r2SCAN + T-matrix predicts that a substitutional lead impurity at the gallium site in zinc-blende GaAs (in the q = +1 charge state) (remark: not checked against measurements; the defect's scattering is probably a little low; a weak resonance can come from the cell's size) has a resonant phonon-scattering frequency of 1.6 THz.
HSE06 (partly with r2SCAN force constants) + T-matrix gives N on Sb's site in AlSb (space group F-43m) (neutral) (remark: not checked against measurements) a resonant phonon-scattering frequency of 3.2 THz.